Calculated properties

An Al atom (bonded to 3 N, and to Co of the surface) of intact adsorbed Al(NMe2)3 on pristine CoSi₂(111) terminated by a complete Si–Co–Si triple layer (coverage 0.91 per nm²) was studied in r²SCAN ΔSCF on r²SCAN+rVV10 geometries (remark: not checked against measurements), where its core-level Al 2p3/2 binding-energy shift (relative to Al bonded to 3 N in gaseous Al(NMe2)3, after adding the adsorbate-free surface's work function) equals -0.17 eV, its initial-state part of the Al 2p3/2 shift (relative to Al bonded to 3 N in gaseous Al(NMe2)3, after adding the adsorbate-free surface's work function) equals 2.23 eV and its final-state (screening) part of the Al 2p3/2 shift (relative to Al bonded to 3 N in gaseous Al(NMe2)3, after adding the adsorbate-free surface's work function) equals -2.40 eV.

the reaction NH₃* + F* → NH₂* + HF* on Al-terminated Ni₂Al₃(10-11) was studied in harmonic transition-state theory on rev-vdW-DF2 (remark: this method missed its lab check on barriers), where its log10 of the backward rate constant in s⁻¹ (300 °C, per site at unit coverages) equals 9.7.

Bismuth on the selenium site (Bi_Se) in ordered Mg₀.₅Zn₀.₅Se (P-4m2) (an ordered alloy) was studied in DD-RSH-CAM (remark: this method missed its lab check on levels), where its zero phonon line (hole capture at charge -1) equals 2.20 eV, its relaxation energy (hole capture at charge -1) equals 0.51 eV, its mean phonon energy (hole capture at charge -1) equals 29 meV, its lower bound on the Huang Rhys factor (hole capture at charge -1) equals 17.6, its classical barrier to nonradiative capture (hole capture at charge -1) equals 1.42 eV and its emission peak if radiative (hole capture at charge -1) equals 1.70 eV.

An O atom (bonded to 1 Ga and 2 Zn; 2.67 Å from the defect) at interstitial H (charge -1; as H on metal; nearest metals Zn at 1.6 Å, Zn at 1.7 Å, Ga at 2.5 Å, Zn at 2.9 Å and Zn at 2.9 Å) in amorphous Ga-Zn oxide (Ga:Zn = 1:2) was studied in r2SCAN meta-GGA (remark: such values missed their lab check; a learned potential made the glass; usually not the lowest form at this charge; includes a lasting rearrangement of the glass), where its quadrupole coupling C_Q of ¹⁷O equals 5.08 MHz and its field-gradient asymmetry η equals 0.79.

An O atom (bonded to 1 In, 1 Ga and 1 Zn; 3.77 Å from the defect) at an O vacancy (charge +2; the missing O was bonded to 1 In, 1 Ga and 1 Zn; nearest metals Ga at 2.1 Å, Zn at 2.1 Å, In at 2.2 Å, Ga at 3.1 Å and Ga at 3.3 Å) in amorphous phase of In-Ga-Zn-O with 3:2:1 cation stoichiometry was studied in r2SCAN meta-GGA (remark: such values missed their lab check; a learned potential made the glass), where its quadrupole coupling C_Q of ¹⁷O equals 5.15 MHz and its field-gradient asymmetry η equals 0.77.

Within r²SCAN on HSE06 geometries, Al on Hf's site next to N on O's site in HfO2 (Pca21) (charge +1, spin 1/2, on the O site with 3 Hf at a mean 2.10 Å, about C1 symmetry, nucleus: N with 1 O at 1.41 Å, 1 Al at 1.93 Å and 1 Hf at 2.34 Å, part of the defect and with the most spin) (remark: the electron may be partly the host's own) is found to have a quadrupole coupling eQVzz/h of ¹⁴N of -6.76 MHz and a net spin on the atom (in its Voronoi cell) of 0.801 electrons.

Within PBEsol on HSE06 geometries, the nitrogen-aluminum pair (N_O–Al_Zr) in ordered Hf₀.₅Zr₀.₅O₂ (Pc) (polar orthorhombic phase, Hf and Zr in alternate (001) planes, charge +3, spin 1/2, on the O site with 1 Hf and 2 Zr at a mean 2.11 Å, about C1 symmetry, nucleus: O with 1 N at 1.32 Å, 1 Zr at 2.17 Å and 1 Hf at 2.51 Å, 1.32 Å from the atom with the most spin) is found to have an isotropic ¹⁷O hyperfine coupling a of -9.92 MHz, an axial ¹⁷O hyperfine coupling b (A∥ = a + 2b) of -39.3 MHz, a quadrupole coupling eQVzz/h of ¹⁷O of -10.7 MHz and a net spin on the atom (in its Voronoi cell) of 0.231 electrons.

Within HSE06+D3(BJ)//r²SCAN+rVV10, Mg_4 cluster supported on a MoTe₂ monolayer (unreacted with the surface) (remark: the same calculation in r2SCAN+rVV10 missed its lab check) is found to have an energy of the heaped or upright form less the flat-lying form of -0.13 eV.

Within harmonic transition-state theory on rev-vdW-DF2, the reaction Rh(EtCp)(chd)* + O* → Rh(chd)* + cyclo[C(CH2CH3)(O)CHCHCHCH]* on Rh(111) precovered with 7.6 O per nm² (1.57 nm² cell, chd: 1,3-cyclohexadiene) (remark: this method missed its lab check on clean surfaces' barriers; the layer rearranges into a lower form than its reference; includes a transfer of charge that depends on the cell, and is probably overstated; the layer has a lower arrangement that the search missed; the layer rearranges into a higher form than its reference, and a lower one may exist; the search may have missed a lower arrangement of the layer; the path may rise further; only an estimate, as no saddle converged; may be too fast, as any rise to the separated fragments isn't counted) is found to have a log10 of the forward rate constant in s⁻¹ (200 °C, per site at unit coverages) of -6.7, a log10 of the forward rate constant in s⁻¹ (300 °C, per site at unit coverages) of -3.4 and a log10 of the forward rate constant in s⁻¹ (400 °C, per site at unit coverages) of -1.1.

Ir in place of one Si atom 4.1 Å below the Si-terminated NbSi2(10-12) surface was studied in rev-vdW-DF2 (remark: this method missed its lab check on pure metals), where its substitution energy (Ir taken from solid Ir, Si returned to solid Si) equals 1.45 eV.

Osmium on the titanium site (Os_Ti) in rutile (titanium(IV) oxide) (charge +1, spin 3/2, about D2h symmetry, nucleus: O with 3 Ti at 1.89 to 2.01 Å, 4.61 Å from the atom with the most spin, mean of 4 alike) was studied in r²SCAN on HSE06 geometries (remark: the sign means little, as η is near 1), where its quadrupole coupling eQVzz/h of ¹⁷O equals 1.36 MHz.

W replacing Si at the coincidence-lattice interface between Ru(0001) and Si-terminated CoSi₂(111) (substituting on the most open Si site, one solute atom per 0.86 nm², matched at 7:13 surface cells, rotated by 5.2°, Ru strained by 2% and 2%) was studied in r2SCAN meta-GGA (remark: not checked against measurements; an idealized interface, with no sites tried inside the Ru), where its segregation energy from a substitutional site in bulk CoSi2 (negative if bound) equals 0.00 eV.

The reaction Si3H8(g) → Si2H5* + SiH3* (dissociative adsorption; Si2H5 goes to the Ge atom and SiH3 to the Sn atom) at the two atoms of one dimer (bare Ge and bare Sn) on otherwise H-covered Ge(001)-2×1 (2.56 nm² cell) was studied in transition-state theory on rev-vdW-DF2//r²SCAN+rVV10 (remark: r2SCAN+rVV10 missed its lab check on barriers; one fragment hasn't reached its own site), where its log10 of the rate of crossing the barrier in s⁻¹ (from the gas at 1 Torr, per free site, 300 °C) equals 0.5, its log10 of the rate of crossing the barrier in s⁻¹ (from the gas at 1 Torr, per free site, 400 °C) equals 0.5, its log10 of the rate of crossing the barrier in s⁻¹ (from the gas at 1 Torr, per free site, 500 °C) equals 0.5, its log10 of the rate constant of crossing the barrier in s⁻¹ (from the adsorbed state, 300 °C) equals 8.0, its log10 of the rate constant of crossing the barrier in s⁻¹ (from the adsorbed state, 400 °C) equals 8.5 and its log10 of the rate constant of crossing the barrier in s⁻¹ (from the adsorbed state, 500 °C) equals 8.9.

The reaction Ge-Ge + CH3OH → Ge-OCH3 + H-Ge of one molecule with one Ge-Ge bond in vitreous GeSe (at one 2.55 Å bond picked for a low transition state, with the attacked Ge bonded to 1 Se and 3 Ge, and the leaving Ge to 3 Se and 1 Ge at angles of 110°, 110° and 127° to the bond) was studied in r²SCAN on r²SCAN+rVV10 geometries (remark: not checked against measurements; a learned potential made the glass; other bonds change too), where its energy of the molecule beside the bond before it reacts (relative to the free gas and the empty glass) equals 0.99 eV.

the aqueous reaction H2O2 + Sc(OH)2(NHScF(OH)(H2O))(H2O) → ScF(OH)(OOH)(H2O) + Sc(OH)2(NH2)(H2O) (undissociated molecules at 1 mol/L in pure water, no explicit solvent) was studied in DLPNO-CCSD(T)/CBS//B3LYP-D4 plus ωB97M-V/SMD solvation (remark: checked against only a few measurements), where its Gibbs energy of reaction at 25 °C equals -65.4 kJ/mol.

Within rev-vdW-DF2, a ZrSSe (S-Zr-Se from the bottom) on PtSe₂ bilayer in AbC CbA stacking (sites lettered from the bottom, anions in capitals, strained to a common lattice) (remark: not checked against measurements; sensitive to the choice of valence shells) is found to have an energy relative to AbC AcB stacking of 58.16 meV per unit cell and an interlayer spacing between the facing atomic planes of 3.532 Å.